DFT results

trigonal zirconium disulfide (0001) on trigonal tin diselenide (0001) by r2SCAN+rVV10 with HSE06 band edges => valence band offset (ZrS2 relative to SnSe2) -0.570 eV, conduction band offset (ZrS2 relative to SnSe2) -0.168 eV
SrCaAl4 [F-43m] by r²SCAN => calculated Eg 0.00 eV
cubic barium zirconate (100) on β-YSF (10-10) by r2SCAN+rVV10 with HSE06 band edges => valence band offset (BaZrO3 relative to YSF) -0.543 eV, conduction band offset (BaZrO3 relative to YSF) 0.603 eV
Pnma CaZrO3(010) on F-43m GaP(110) by r2SCAN+rVV10 => work per unit area to separate the interface into two free surfaces 1.14 J/m2, shortest distance across the interface 1.98 Å, interfacial dipole -1.79 eV
fcc gold (111) on a rock-salt thorium monoselenide (100) substrate, lattice match 2 by r2SCAN+rVV10 => work per unit area to separate the interface into two free surfaces 1.91 J/m2, shortest distance across the interface 2.90 Å, ΔΦ (Au relative to ThSe) 2.54 eV
Ni2Si on SiGe(001) by r²SCAN => γ_int 1.24 J/m2
I41/amd Sn(100) on Cmcm BaPd(010) by r2SCAN+rVV10 => work per unit area to separate the interface into two free surfaces 1.27 J/m2, shortest distance across the interface 2.73 Å, ΔΦ (Sn relative to BaPd) 1.79 eV
cubic lead sulfide (100) on tetragonal Hg2GeSe4 (001) by r2SCAN+rVV10 with HSE06 band edges => valence band offset (PbS relative to Hg2GeSe4) 1.38 eV, conduction band offset (PbS relative to Hg2GeSe4) 0.704 eV
bcc sodium (110) on a cubic strontium fluoride (111) substrate by r2SCAN+rVV10 => shortest distance across the interface 2.35 Å, interfacial dipole 1.23 eV
hexagonal perovskite Ba5Nb4O15 (0001) on a cubic barium magnesium tungstate (111) substrate by r2SCAN+rVV10 => work per unit area to separate the interface into two free surfaces 1.90 J/m2, shortest distance across the interface 2.18 Å, interfacial dipole -0.356 eV
bcc niobium (110) on a chalcopyrite CuBS2 (101) substrate by r2SCAN+rVV10 => shortest distance across the interface 2.39 Å, interfacial dipole 0.524 eV
InGaAs (In fraction 0.625)/InAlAs (In fraction 0.4375) heterojunction, strained to In0.375Al0.625As (001) by HSE06 with spin–orbit coupling => conduction band offset (In0.4375Al0.5625As relative to In0.625Ga0.375As) 0.682 eV, valence band offset (In0.625Ga0.375As relative to In0.4375Al0.5625As) 0.364 eV, calculated Eg(In0.625Ga0.375As) 0.557 eV, calculated Eg(In0.4375Al0.5625As) 1.60 eV
HfNCl on PtTeS by r2SCAN+rVV10 with HSE06 band edges => conduction band offset (HfNCl relative to PtTeS) 1.19 eV
rhombohedral Zr3O (0001) on trigonal magnesium iodide (0001) by r2SCAN+rVV10 with HSE06 band edges (remark: this method failed a lab check: a barrier's change between two metals on one substrate) => n-SBH 0.574 eV, p-SBH 3.56 eV
monolayer GaSe on Tl(10-10) by r2SCAN+rVV10 with HSE06 band edges (remark: this method failed a lab check: a barrier's change between two contacts, against spectra) => n-SBH 0.519 eV, p-SBH 2.47 eV
cubic lanthanum monotelluride (100) on silica (001) (P41212) by r2SCAN+rVV10 with HSE06 band edges (remark: this method failed a lab check: a barrier's change between two metals on one substrate) => n-SBH 1.64 eV, p-SBH 5.92 eV
cubic strontium titanate (100) on a tetragonal BST50 (110) [perovskite (100)] substrate by r2SCAN+rVV10 => work per unit area to separate the interface into two free surfaces 2.92 J/m2, shortest distance across the interface 1.93 Å, interfacial dipole -2.72 eV
δ-NbN (100) on a monoclinic strontium germanate (10-1) substrate by r2SCAN+rVV10 (remark: this method failed a lab check: work of separation) => work per unit area to separate the interface into two free surfaces 1.19 J/m2
In0.5Ga0.5P/In0.9375Ga0.0625P on GaAs(001) by HSE06 with spin–orbit coupling => conduction band offset (In0.9375Ga0.0625P relative to In0.5Ga0.5P) -0.327 eV, valence band offset (In0.5Ga0.5P relative to In0.9375Ga0.0625P) -0.159 eV, calculated Eg(In0.5Ga0.5P) 1.94 eV, calculated Eg(In0.9375Ga0.0625P) 1.45 eV
MoSeS on PtSe2 by HSE06 with r2SCAN's spin-orbit shift => calculated Eg(PtSe2) 1.74 eV, calculated Eg(MoSeS) 1.94 eV
orthorhombic Zr3AlN (001) on a rhombohedral Bi2Te2Se (0001) substrate by r2SCAN+rVV10 (remark: this method failed a lab check: work of separation) => work per unit area to separate the interface into two free surfaces 1.71 J/m2
I41/amd TiO2(101) on Pnma SrCO3(001) by r2SCAN+rVV10 with HSE06 band edges => valence band offset (TiO2 relative to SrCO3) -0.757 eV, conduction band offset (TiO2 relative to SrCO3) -3.57 eV
cubic ZrMo2 (110) on a rhombohedral lanthanum aluminate (10-14) substrate by r2SCAN+rVV10 => shortest distance across the interface 2.05 Å, interfacial dipole 0.777 eV
orthorhombic antimony trisulfide (101) on an orthorhombic antimony selenide (101) substrate, lattice match 2 by r2SCAN+rVV10 => work per unit area to separate the interface into two free surfaces 0.540 J/m2, shortest distance across the interface 3.19 Å, interfacial dipole 0.248 eV